{"formula": "ScBi₃Se₄Cl₄", "sg": "Cm", "xc": "DFT-LDA", "remark": "doubtful: it includes the strain energy of another functional's geometry", "energy of mixing from BiSeCl and ScSeCl in the P63mc structure [meV/atom]": 1.186}